{"compound": "RuO4 adsorbed on Ru(0001) already carrying 11.8 Si adatoms per square nanometre", "system": "slab area 1.02 × 10⁻¹⁴ cm² per cell", "method": "rev-vdW-DF2", "remark": "it may split as it lands; the layer has a lower arrangement that the search missed", "net Bader charge on the adsorbate [e]": -5.01, "work function change on adsorption [eV]": 0.41, "highest harmonic wavenumber of the adsorbate [cm-1]": 764}
{"compound": "H2 adsorbed on Mo(110) already carrying 5.3 Cl adatoms per square nanometre", "system": "slab area 1.12 × 10⁻¹⁴ cm² per cell", "method": "rev-vdW-DF2", "net Bader charge on the adsorbate [e]": -0.10, "work function change on adsorption [eV]": -0.02, "highest harmonic wavenumber of the adsorbate [cm-1]": 2861}